Relaxed structures from a DFT study of NO adsorbed on α-cristobalite SiO2(101) with 4.9 Si-CH3 per nm²

They can include metastable forms and reference structures, such as a clean host or a free molecule. Learned potentials proposed many of the starting structures, and made any amorphous part.

A slab (C8H32NO57Si32, net moment 1 μB), relaxed in r2SCAN+rVV10 with the first 40 atoms held:
130
Lattice="12.8567 0 0 -2.0524 12.6918 0 0 0 26" pbc="T T F"
H 7.08 2.814 5
H 3.353 5.987 5
H -0.375 9.16 5
H 8.755 12.333 5
H 1.73 0.184 5.474
H 10.859 3.357 5.474
H 7.132 6.53 5.474
H 3.405 9.703 5.474
O 5.86 1.102 6.332
O 2.133 4.275 6.332
O 11.262 7.448 6.332
O 7.535 10.621 6.332
Si 6.589 2.542 6.355
Si 2.862 5.715 6.355
Si -0.866 8.888 6.355
Si 8.264 12.061 6.355
Si 2.254 0.294 6.843
O 9.267 0.518 6.773
Si 11.383 3.467 6.843
O 5.539 3.691 6.773
Si 7.656 6.64 6.843
O 1.812 6.864 6.773
Si 3.929 9.813 6.843
O 10.941 10.037 6.773
O 0 2.816 6.898
O 9.129 5.989 6.898
O 5.402 9.162 6.898
O 1.675 12.335 6.898
Si 5.232 0.017 7.345
O 2.383 1.84 7.29
Si 1.505 3.19 7.345
O 11.512 5.013 7.29
Si 10.634 6.363 7.345
O 7.785 8.186 7.29
Si 6.907 9.536 7.345
O 4.058 11.358 7.29
O 7.806 2.577 7.414
O 4.078 5.75 7.414
O 0.351 8.923 7.414
O 9.48 12.096 7.414
Si 9.103 1.72 7.84
Si 5.375 4.893 7.841
Si 1.648 8.066 7.84
Si 10.778 11.239 7.843
O 10.408 2.672 7.865
O 6.68 5.846 7.865
O 2.954 9.018 7.865
O -0.774 12.192 7.865
O 5.278 0.637 8.84
O 1.544 3.806 8.842
O 10.681 6.977 8.841
O 6.948 10.152 8.841
O 8.89 1.119 9.319
O 5.163 4.296 9.322
O 1.433 7.465 9.319
O 10.575 10.644 9.328
Si 4.738 0.362 10.335
Si 1.011 3.536 10.341
Si 10.144 6.711 10.339
Si 6.412 9.884 10.338
O 1.927 11.629 10.344
O 0.258 2.109 10.365
O 9.385 5.288 10.369
O 5.662 8.456 10.368
O 11 0.591 10.825
Si 9.538 1.274 10.788
O 3.707 1.527 10.763
O 7.275 3.765 10.823
Si 5.812 4.446 10.792
O -0.02 4.702 10.771
O 3.548 6.935 10.816
Si 2.086 7.62 10.786
O 9.113 7.882 10.75
Si -1.641 10.798 10.802
O 5.381 11.049 10.763
O -0.179 10.116 10.855
O 9.695 2.827 11.215
O 5.965 5.998 11.227
O 2.245 9.173 11.212
O -1.494 12.347 11.241
Si 8.764 4.153 11.347
Si 5.034 7.326 11.347
Si 1.323 10.506 11.346
O 5.944 0.386 11.417
Si 12.486 0.987 11.354
O 2.225 3.568 11.412
O 11.354 6.744 11.415
O 7.627 9.92 11.409
O 8.562 0.532 11.837
O 4.842 3.696 11.84
O 1.115 6.877 11.838
Si 8.94 9.068 11.847
O 10.241 10.042 11.847
Si 3.543 2.723 11.852
Si -0.182 5.902 11.856
Si 5.218 12.243 11.853
C 12.396 1.576 13.099
C 8.686 4.709 13.105
C 4.942 7.896 13.1
C 1.298 11.094 13.094
H 11.585 2.301 13.194
H 7.852 5.401 13.236
H 4.103 8.585 13.216
H 0.455 11.771 13.244
H 0.459 2.058 13.43
H 9.595 5.218 13.429
H 5.845 8.413 13.427
H 2.208 11.631 13.362
C 3.37 2.086 13.571
C -0.348 5.277 13.58
H 7.934 7.676 13.607
C 8.745 8.402 13.552
C 5.064 11.604 13.573
H 2.567 1.356 13.665
H 11.703 4.551 13.687
H 4.277 10.858 13.675
H 12.185 0.741 13.77
H 8.519 3.854 13.764
H 4.773 7.047 13.767
H 1.18 10.254 13.781
H 4.3 1.603 13.879
H 0.582 4.793 13.885
H 9.662 7.9 13.867
H 6.007 11.141 13.873
H 3.173 2.905 14.266
H -0.537 6.104 14.268
H 8.538 9.202 14.265
H 4.857 12.42 14.27
N 10.976 10.809 14.523
O -1.36 9.835 14.832

A slab (C8H32NO57Si32, net moment 1 μB), relaxed in r2SCAN+rVV10 with the first 40 atoms held:
130
Lattice="12.8567 0 0 -2.0524 12.6918 0 0 0 26" pbc="T T F"
H 7.08 2.814 5
H 3.353 5.987 5
H -0.375 9.16 5
H 8.755 12.333 5
H 1.73 0.184 5.474
H 10.859 3.357 5.474
H 7.132 6.53 5.474
H 3.405 9.703 5.474
O 5.86 1.102 6.332
O 2.133 4.275 6.332
O 11.262 7.448 6.332
O 7.535 10.621 6.332
Si 6.589 2.542 6.355
Si 2.862 5.715 6.355
Si -0.866 8.888 6.355
Si 8.264 12.061 6.355
Si 2.254 0.294 6.843
O 9.267 0.518 6.773
Si 11.383 3.467 6.843
O 5.539 3.691 6.773
Si 7.656 6.64 6.843
O 1.812 6.864 6.773
Si 3.929 9.813 6.843
O 10.941 10.037 6.773
O 0 2.816 6.898
O 9.129 5.989 6.898
O 5.402 9.162 6.898
O 1.675 12.335 6.898
Si 5.232 0.017 7.345
O 2.383 1.84 7.29
Si 1.505 3.19 7.345
O 11.512 5.013 7.29
Si 10.634 6.363 7.345
O 7.785 8.186 7.29
Si 6.907 9.536 7.345
O 4.058 11.358 7.29
O 7.806 2.577 7.414
O 4.078 5.75 7.414
O 0.351 8.923 7.414
O 9.48 12.096 7.414
Si 9.104 1.719 7.844
Si 5.375 4.893 7.841
Si 1.648 8.066 7.841
Si 10.777 11.239 7.841
O 10.408 2.674 7.865
O 6.681 5.845 7.865
O 2.954 9.018 7.865
O -0.773 12.19 7.865
O 5.271 0.633 8.841
O 1.55 3.816 8.837
O 10.672 6.975 8.843
O 6.953 10.15 8.841
O 8.907 1.121 9.329
O 5.162 4.293 9.32
O 1.436 7.471 9.323
O 10.558 10.643 9.321
Si 4.738 0.364 10.339
O 0.253 2.106 10.324
Si 1.007 3.534 10.329
Si 10.137 6.71 10.342
Si 6.415 9.882 10.338
O 9.38 5.285 10.374
O 5.66 8.457 10.365
O 1.938 11.627 10.371
O 5.38 11.05 10.749
Si 9.542 1.274 10.806
O 3.703 1.527 10.764
O 7.269 3.762 10.83
Si 5.807 4.446 10.791
O -0.027 4.694 10.766
O 3.546 6.941 10.828
Si 2.082 7.62 10.794
O 9.109 7.88 10.763
O -0.183 10.111 10.812
Si -1.645 10.795 10.788
O 11.008 0.602 10.874
O 9.683 2.826 11.243
O 5.964 5.998 11.221
O 2.231 9.17 11.236
O -1.484 12.347 11.219
Si 12.514 0.995 11.348
Si 5.037 7.328 11.349
Si 1.301 10.5 11.349
O 5.955 0.406 11.406
O 2.213 3.557 11.411
Si 8.755 4.157 11.358
O 11.351 6.74 11.412
O 7.624 9.917 11.415
O 8.568 0.512 11.848
O 4.83 3.702 11.837
O 1.112 6.864 11.838
O 10.244 10.047 11.84
Si 5.21 12.237 11.845
Si 3.537 2.722 11.852
Si -0.188 5.893 11.852
Si 8.945 9.075 11.855
C 12.537 1.624 13.085
C 8.672 4.725 13.111
C 4.965 7.891 13.104
C 1.194 11.076 13.1
H 0.505 2.319 13.25
H 7.834 5.414 13.235
H 4.151 8.608 13.229
H 0.347 11.757 13.205
H 11.609 2.153 13.308
H 9.578 5.239 13.432
H 5.887 8.374 13.43
H 2.088 11.605 13.431
C 5.001 11.569 13.548
C 3.374 2.087 13.572
C -0.365 5.265 13.574
C 8.778 8.424 13.569
H 4.135 10.91 13.613
H 2.569 1.36 13.674
H 11.704 4.517 13.665
H 7.994 7.673 13.652
H 12.635 0.804 13.798
H 8.507 3.874 13.777
H 4.771 7.044 13.765
H 1.029 10.229 13.769
H 5.88 10.99 13.836
H 4.306 1.603 13.872
H 0.572 4.808 13.899
H 9.719 7.962 13.878
N 8.295 12.036 14.024
H 3.184 2.907 14.268
H -0.59 6.086 14.258
H 8.555 9.233 14.267
H 4.874 12.375 14.275
O 9.959 0.182 14.704

A slab (C8H32NO57Si32, net moment 1 μB), relaxed in r2SCAN+rVV10 with the first 40 atoms held:
130
Lattice="12.8567 0 0 -2.0524 12.6918 0 0 0 26" pbc="T T F"
H 7.08 2.814 5
H 3.353 5.987 5
H -0.375 9.16 5
H 8.755 12.333 5
H 1.73 0.184 5.474
H 10.859 3.357 5.474
H 7.132 6.53 5.474
H 3.405 9.703 5.474
O 5.86 1.102 6.332
O 2.133 4.275 6.332
O 11.262 7.448 6.332
O 7.535 10.621 6.332
Si 6.589 2.542 6.355
Si 2.862 5.715 6.355
Si -0.866 8.888 6.355
Si 8.264 12.061 6.355
Si 2.254 0.294 6.843
O 9.267 0.518 6.773
Si 11.383 3.467 6.843
O 5.539 3.691 6.773
Si 7.656 6.64 6.843
O 1.812 6.864 6.773
Si 3.929 9.813 6.843
O 10.941 10.037 6.773
O 0 2.816 6.898
O 9.129 5.989 6.898
O 5.402 9.162 6.898
O 1.675 12.335 6.898
Si 5.232 0.017 7.345
O 2.383 1.84 7.29
Si 1.505 3.19 7.345
O 11.512 5.013 7.29
Si 10.634 6.363 7.345
O 7.785 8.186 7.29
Si 6.907 9.536 7.345
O 4.058 11.358 7.29
O 7.806 2.577 7.414
O 4.078 5.75 7.414
O 0.351 8.923 7.414
O 9.48 12.096 7.414
Si 9.105 1.719 7.845
Si 5.375 4.893 7.84
Si 1.648 8.066 7.841
Si 10.777 11.239 7.84
O 10.408 2.674 7.865
O 6.68 5.846 7.865
O 2.954 9.018 7.865
O -0.774 12.19 7.865
O 5.27 0.633 8.841
O 1.551 3.816 8.837
O 10.669 6.976 8.843
O 6.955 10.148 8.842
O 8.912 1.122 9.331
O 5.162 4.292 9.319
O 1.435 7.472 9.323
O 10.558 10.641 9.319
Si 4.728 0.37 10.337
O 0.235 2.12 10.325
Si 1 3.542 10.329
Si 10.132 6.72 10.343
Si 6.411 9.892 10.338
O 9.369 5.299 10.382
O 5.652 8.469 10.377
O 1.923 11.636 10.369
O 5.38 11.069 10.734
Si 9.538 1.284 10.811
O 3.698 1.539 10.755
O 7.264 3.766 10.836
Si 5.804 4.452 10.79
O -0.027 4.71 10.757
O 3.543 6.946 10.829
Si 2.079 7.626 10.794
O 9.11 7.898 10.76
O -0.189 10.111 10.819
Si -1.648 10.803 10.787
O 11 0.604 10.895
O 9.683 2.837 11.238
O 5.963 6.005 11.214
O 2.23 9.179 11.23
O -1.481 12.358 11.203
Si 12.512 1.001 11.349
Si 1.297 10.505 11.35
O 5.941 0.408 11.409
O 2.202 3.56 11.415
Si 8.751 4.164 11.363
O 11.347 6.75 11.413
Si 5.033 7.331 11.352
O 7.617 9.93 11.42
O 8.551 0.531 11.849
Si 3.532 2.729 11.849
O 4.821 3.714 11.836
Si -0.191 5.903 11.85
O 1.107 6.876 11.841
O 10.234 10.07 11.843
Si 5.201 12.244 11.841
Si 8.941 9.089 11.855
C 12.552 1.614 13.09
C 8.669 4.725 13.118
C 4.957 7.877 13.113
C 1.198 11.077 13.102
H 7.831 5.413 13.247
H 4.14 8.588 13.246
H 0.34 11.743 13.218
H 11.644 2.177 13.313
H 0.547 2.271 13.265
H 9.575 5.24 13.44
H 5.877 8.359 13.446
H 2.086 11.621 13.425
C 4.991 11.552 13.533
C 3.38 2.085 13.568
C -0.368 5.265 13.568
C 8.777 8.44 13.57
H 4.135 10.877 13.576
H 2.591 1.342 13.669
H 11.699 4.519 13.654
H 7.991 7.691 13.656
H 12.61 0.783 13.795
H 8.507 3.871 13.78
H 4.765 7.02 13.762
H 1.053 10.226 13.772
H 5.875 10.982 13.823
H 4.323 1.62 13.865
H 0.568 4.802 13.888
H 9.717 7.976 13.877
H 3.175 2.9 14.267
H -0.59 6.081 14.258
H 8.558 9.251 14.268
O 8.296 12.113 14.269
H 4.843 12.343 14.271
N 9.769 0.396 14.441

A slab (C8H32NO57Si32, net moment 1 μB), relaxed in r2SCAN+rVV10 with the first 40 atoms held:
130
Lattice="12.8567 0 0 -2.0524 12.6918 0 0 0 26" pbc="T T F"
H 7.08 2.814 5
H 3.353 5.987 5
H -0.375 9.16 5
H 8.755 12.333 5
H 1.73 0.184 5.474
H 10.859 3.357 5.474
H 7.132 6.53 5.474
H 3.405 9.703 5.474
O 5.86 1.102 6.332
O 2.133 4.275 6.332
O 11.262 7.448 6.332
O 7.535 10.621 6.332
Si 6.589 2.542 6.355
Si 2.862 5.715 6.355
Si -0.866 8.888 6.355
Si 8.264 12.061 6.355
Si 2.254 0.294 6.843
O 9.267 0.518 6.773
Si 11.383 3.467 6.843
O 5.539 3.691 6.773
Si 7.656 6.64 6.843
O 1.812 6.864 6.773
Si 3.929 9.813 6.843
O 10.941 10.037 6.773
O 0 2.816 6.898
O 9.129 5.989 6.898
O 5.402 9.162 6.898
O 1.675 12.335 6.898
Si 5.232 0.017 7.345
O 2.383 1.84 7.29
Si 1.505 3.19 7.345
O 11.512 5.013 7.29
Si 10.634 6.363 7.345
O 7.785 8.186 7.29
Si 6.907 9.536 7.345
O 4.058 11.358 7.29
O 7.806 2.577 7.414
O 4.078 5.75 7.414
O 0.351 8.923 7.414
O 9.48 12.096 7.414
Si 9.102 1.719 7.838
Si 5.376 4.895 7.837
Si 1.648 8.066 7.843
Si 10.777 11.238 7.845
O 10.408 2.671 7.865
O 6.681 5.846 7.866
O 2.954 9.017 7.864
O -0.774 12.192 7.864
O 5.291 0.63 8.842
O 10.686 6.987 8.838
O 6.951 10.156 8.84
O 1.541 3.781 8.853
O 8.865 1.119 9.312
O 5.169 4.302 9.323
O 1.439 7.467 9.323
O 10.575 10.644 9.328
Si 4.757 0.362 10.339
Si 10.159 6.72 10.339
Si 6.417 9.894 10.339
Si 1.014 3.537 10.359
O 9.417 5.288 10.36
O 5.649 8.475 10.361
O 1.936 11.642 10.372
O 0.264 2.12 10.451
O 3.729 1.552 10.731
O 11.005 0.579 10.751
Si 9.549 1.269 10.765
O 7.303 3.784 10.804
Si 5.85 4.474 10.774
O 0.006 4.725 10.767
O 3.551 6.941 10.825
Si 2.089 7.631 10.792
O 9.112 7.873 10.76
O -0.174 10.126 10.837
Si -1.641 10.801 10.804
O 5.392 11.067 10.763
O 9.717 2.823 11.188
O 5.982 6.021 11.215
O 2.248 9.184 11.213
O -1.504 12.347 11.25
Si 8.799 4.152 11.333
Si 5.038 7.343 11.346
O 5.958 0.407 11.425
Si 12.457 0.969 11.388
O 2.258 3.59 11.41
O 11.367 6.755 11.416
O 7.628 9.912 11.414
Si 1.316 10.512 11.362
O 8.581 0.545 11.836
Si 3.588 2.767 11.775
O 4.889 3.712 11.835
O 10.245 10.036 11.842
Si -0.171 5.913 11.863
O 1.123 6.892 11.852
Si 8.947 9.067 11.852
Si 5.235 12.258 11.856
C 12.201 1.482 13.136
C 8.716 4.698 13.095
C 4.959 7.905 13.101
C 1.264 11.081 13.11
H 11.365 2.182 13.193
H 7.887 5.396 13.227
H 4.125 8.6 13.222
H 0.568 11.916 13.22
N 3.471 2.151 13.413
H 9.627 5.198 13.425
H 5.867 8.414 13.424
H 2.24 11.424 13.458
H 0.23 1.937 13.573
H 11.735 4.495 13.646
C -0.338 5.249 13.571
C 8.772 8.42 13.567
C 5.098 11.618 13.577
H 11.943 0.604 13.734
O 2.383 1.503 13.669
H 8.544 3.84 13.749
H 7.969 7.689 13.656
H 4.307 10.879 13.693
H 4.786 7.056 13.766
H 0.936 10.271 13.765
H 0.601 4.777 13.869
H 9.703 7.936 13.872
H 6.043 11.146 13.857
H 5.368 2.689 14.094
H -0.556 6.046 14.284
H 8.574 9.233 14.269
H 4.915 12.434 14.279
C 4.483 2.17 14.457
H 4.735 1.142 14.727
H 4.087 2.678 15.34

A slab (C8H32NO57Si32, net moment 1 μB), relaxed in r2SCAN+rVV10 with the first 40 atoms held:
130
Lattice="12.8567 0 0 -2.0524 12.6918 0 0 0 26" pbc="T T F"
H 7.08 2.814 5
H 3.353 5.987 5
H -0.375 9.16 5
H 8.755 12.333 5
H 1.73 0.184 5.474
H 10.859 3.357 5.474
H 7.132 6.53 5.474
H 3.405 9.703 5.474
O 5.86 1.102 6.332
O 2.133 4.275 6.332
O 11.262 7.448 6.332
O 7.535 10.621 6.332
Si 6.589 2.542 6.355
Si 2.862 5.715 6.355
Si -0.866 8.888 6.355
Si 8.264 12.061 6.355
Si 2.254 0.294 6.843
O 9.267 0.518 6.773
Si 11.383 3.467 6.843
O 5.539 3.691 6.773
Si 7.656 6.64 6.843
O 1.812 6.864 6.773
Si 3.929 9.813 6.843
O 10.941 10.037 6.773
O 0 2.816 6.898
O 9.129 5.989 6.898
O 5.402 9.162 6.898
O 1.675 12.335 6.898
Si 5.232 0.017 7.345
O 2.383 1.84 7.29
Si 1.505 3.19 7.345
O 11.512 5.013 7.29
Si 10.634 6.363 7.345
O 7.785 8.186 7.29
Si 6.907 9.536 7.345
O 4.058 11.358 7.29
O 7.806 2.577 7.414
O 4.078 5.75 7.414
O 0.351 8.923 7.414
O 9.48 12.096 7.414
Si 9.103 1.72 7.841
Si 5.375 4.893 7.84
Si 1.649 8.066 7.843
Si 10.777 11.239 7.84
O 10.408 2.672 7.865
O 6.681 5.845 7.865
O 2.954 9.019 7.865
O -0.774 12.191 7.865
O 5.271 0.633 8.842
O 1.551 3.804 8.841
O 10.675 6.979 8.841
O 6.953 10.156 8.84
O 8.89 1.123 9.322
O 5.16 4.292 9.319
O 1.446 7.471 9.328
O 10.564 10.638 9.319
Si 4.738 0.364 10.341
Si 1.014 3.539 10.339
Si 10.14 6.711 10.339
O 5.654 8.457 10.343
Si 6.413 9.882 10.335
O 0.256 2.116 10.37
O 9.389 5.283 10.368
O 1.932 11.63 10.366
O 11.002 0.592 10.823
Si 9.539 1.274 10.792
O 3.709 1.532 10.77
O 7.275 3.763 10.817
Si 5.814 4.448 10.786
O -0.016 4.71 10.75
Si 2.087 7.625 10.802
O 9.108 7.876 10.763
O -0.182 10.11 10.824
Si -1.644 10.793 10.788
O 5.382 11.047 10.762
O 3.549 6.944 10.856
O 9.693 2.825 11.227
O 5.973 6.001 11.21
O 2.234 9.175 11.24
O -1.486 12.346 11.215
Si 12.492 0.981 11.348
Si 8.762 4.153 11.347
Si 5.051 7.334 11.345
O 5.953 0.396 11.412
O 2.224 3.572 11.415
O 11.354 6.747 11.409
O 7.619 9.906 11.416
Si 1.305 10.506 11.354
O 8.569 0.524 11.84
O 4.842 3.706 11.839
Si -0.189 5.896 11.847
O 1.112 6.87 11.847
O 10.238 10.051 11.837
Si 3.546 2.731 11.856
Si 8.945 9.071 11.853
Si 5.218 12.242 11.852
C 12.412 1.535 13.105
C 8.669 4.723 13.1
C 5.029 7.921 13.094
C 1.213 11.091 13.1
H 11.577 2.226 13.236
H 7.831 5.414 13.215
H 4.178 8.587 13.25
H 0.402 11.816 13.197
H 0.464 2.044 13.43
H 9.573 5.239 13.428
H 5.934 8.469 13.356
H 2.133 11.573 13.433
C 3.379 2.104 13.579
H 11.664 4.503 13.609
C -0.383 5.23 13.553
C 8.791 8.433 13.573
C 5.045 11.604 13.57
H 2.574 1.378 13.684
H 8.002 7.688 13.676
H 4.243 10.871 13.662
H 12.245 0.68 13.764
H 8.498 3.875 13.766
H 4.925 7.079 13.781
H 1.001 10.255 13.769
H 4.309 1.62 13.884
H 0.536 4.731 13.867
H 9.733 7.968 13.873
H 5.975 11.124 13.88
H 3.19 2.93 14.269
H -0.59 6.032 14.265
H 8.585 9.248 14.27
H 4.842 12.422 14.265
N 1.866 7.597 14.537
O 2.393 6.625 14.841
